formula  space group  case  theory  result
alpha-LiGaO2  R-3m  (11-20) surface, 7.3 Å film  WC  ionization potential 5.83 eV
rhombohedral Co1 Ni1 Si4  R-3m  neutral cobalt-on-silicon antisite (next to 4 Ni), simulation box of 48 atoms  PBE  density of states within about 0.4 eV of the Fermi level 0.315 states/eV per atom; spin polarisation near the Fermi level -12.29 %; net spin moment of the cell 1.766 μB; largest spin moment on one atom 1.238 μB
rhombohedral ordered AlP0.8As0.2  R3m  (11-20) surface plane, thickness t = 3.9 Å  PBE  surface energy 0.66 J/m²
diamond-cubic Ge  Fd-3m  (001) surface, 9.9 Å film, hydrogen-capped  PBEsol  computed band gap 1.09 eV